First-principles data

ωB97X-D3(BJ) predicts that the abstraction reaction Pt(CH3)2(CO)2 + O → Pt(CH2)(CH3)(CO)2 + OH in the gas phase has a charge on Pt in the first product from Hirshfeld population analysis of 0.25 e, an O-H bond length in the second product (bond formed by the reaction) of 0.98 Å, an O-H Mayer BO (bond formed, product 2) of 0.99 and a Hirshfeld charge on O in the second product of -0.17 e.

ωB97X-D3(BJ) predicts that the gas-phase abstraction Pt(CH3)2(cod) + O → Pt(CH2)(CH3)(cod) + OH (cod: 1,5-cyclooctadiene) has a charge on Pt in the first product from Hirshfeld population analysis of 0.35 e, an O-H bond length in the second product (bond formed by the reaction) of 0.98 Å, an O-H Mayer BO (bond formed, product 2) of 0.99 and a Hirshfeld charge on O in the second product of -0.17 e.

ωB97X-D3(BJ) gives the gas-phase abstraction Pt(MeCp)(CH3)3 + Br → Pt(cyclo[C(CH2)CHCHCHCH])(CH3)3 + HBr a charge on Pt in the first product from Hirshfeld population analysis of 0.49 e, a Br-H bond length in the second product (bond formed by the reaction) of 1.42 Å, a Br-H Mayer BO (bond formed, product 2) of 0.99 and a Hirshfeld charge on Br in the second product of -0.10 e.